## ferroelectric lithium tantalate [R3c, #161], Co interstitial (Co_i)
r2SCAN with HSE06 band edges results
remark: a lower state may be missing; such peaks were too low in GaN
photoluminescence peak energy for radiative recombination of a valence-band hole with the defect in charge state +1: 2.49 eV

## gas-phase ligand exchange between SiHCl(CH3)2 and Al(CH3)3 to form SiH(CH3)3 and Al(CH3)2Cl
ωB97M-V//ωB97X-D3(BJ) results
remark: not checked against measurements
enthalpic barrier at 298 K from infinitely separated reactants along the singlet reaction path: 75.4 kJ mol⁻¹

## clean Ti(0001), ordered monolayer of the phosphonic acid C18H39O3P (R-PO(OH)2 → RPO3H* + ½ H2, R = octadecyl), packing density 3.85 molecules/nm², 2 per supercell
optB88-vdW on rev-vdW-DF2 geometries results
remark: not checked against measurements; r2SCAN+rVV10's magnetism here may be an artefact; a packing that reacted further is lower, so the layer may not last; without spin, though the layer may be magnetic
SAM formation energy per molecule vs the unfunctionalized surface and gas-phase precursor (negative if exothermic): -5.80 eV

## bare Si(100), with buckled dimers (p(2×2)), surface Si atom (bonded to 3 Si, and to O of the adsorbate; 0.4 Å below the adsorbate-free surface's top heavy atom; one of 2 alike) beside intact adsorbed MoO2Cl2, coverage 0.85 per nm²
r2SCAN+rVV10 results
remark: at best metastable, as a reacted form is lower
lower end of the Si–Si bond-length range: 2.34 Å
maximum Si–Si bond length: 2.50 Å
distance from surface Si to the bonded O atom of the adsorbate: 1.74 Å